Computed values

[rev-vdW-DF2] MnS2 (manganese disulphide) [Fmm2] (remark: doubtful: it relaxed to a cell whose proportions differ from the given one's by over 8%): density of states within about 0.2 eV of the Fermi level = 0.546 states/eV per atom, mean Fermi velocity = 2.618 10⁵ m/s, spin polarisation near the Fermi level = 88.89 %, largest spin moment on one atom = 1.158 μB [experiment: MnS2 (pyrite, Pa-3): ordered moment 5 μB (for Mn)]
[rev-vdW-DF2] Ga5Al3Te3Se5 [P3m1]: volume = 27.2 Å³ per atom
[M06] Ca2SiTe4 [P2_1/m]: calculated smallest direct gap = 1.768 eV
[rVV10] P3Se4 [R-3m]: lowest optical phonon at the zone centre (negative if imaginary) = -155.6 cm⁻¹